compound & symmetry & case & theory & remark & energy relative to the ferromagnetic start [meV per Ni atom] \\
\hline
trigonal NiPt intermetallic & No. 156 & without spin polarization & revPBE & - & 69.42 \\
Ni & Fm-3m & no spin & LDA & doubtful: it includes the strain energy of another functional's geometry & 40.53 \\
rhombohedral Ni$_{3}$SO$_{6}$ & No. 146 & without spin polarization & PBE & - & 35.94 \\
monoclinic nickel tungstate & - & without spin polarization & PBEsol & - & 427.9 \\